compound & space group & system & functional & remark & surface formation energy [J m-2] \\
\hline
Bi1 Ga1 Ni2 (100) surface & Pmn2$_1$ & thickness t = 8.1 Å & MACE-MPA-0 (machine-learned potential) & - & 1.0 \\
TiW4 & C2/m & (100) surface, 19.4 Å film & WC & doubtful: it includes the strain energy of another functional's geometry & 3.7 \\
wurtzite cadmium sulfide (10$\bar{1}$0) surface & P6$_3$mc & thickness t = 7.1 Å & PBE+D3(BJ) & - & 0.5 \\
C1 Hf1 O1 Zr1 (11$\bar{2}$0) surface & R3m & thickness t = 8.1 Å & r2SCAN & doubtful: it includes the strain energy of another functional's geometry & 2.8 \\
lithium bismuthide (Li$_3$Bi) & P6$_3$/mmc & (0001) facet, thickness t = 8.5 Å & PBE+D3(BJ) & doubtful: it includes the strain energy of another functional's geometry & 0.6 \\
Pb1 Se1 Sn2 Te2 (11$\bar{2}$0) surface & P3m1 & thickness t = 4.4 Å & PBEsol & - & 0.3 \\
MgZn2S2Se & I-4m2 & (100) surface, 8.0 Å film & PBE+D3(BJ) & doubtful: it includes the strain energy of another functional's geometry & 0.7 \\
PtS2 & Pnnm & (001) surface, 9.2 Å film & SevenNet-0 (machine-learned potential) & - & 0.2 \\
Hg2SSe & P3m1 & (11-20) surface, 6.4 Å film & PET-OMAD-S (machine-learned potential) & - & 0.2 \\
In1 La1 Pd2 (10$\bar{1}$0) surface & P6$_3$/mmc & thickness t = 8.0 Å & PBE & doubtful: it includes the strain energy of another functional's geometry & 1.2 \\
Al1 In4 N2 Sb3 (11$\bar{2}$0) surface & R3m & thickness t = 6.2 Å & PET-MAD-S 1.6 (machine-learned potential) & - & 0.3 \\
Al4 Cu3 (100) surface & C2/m & thickness t = 4.4 Å & r2SCAN & - & 1.1 \\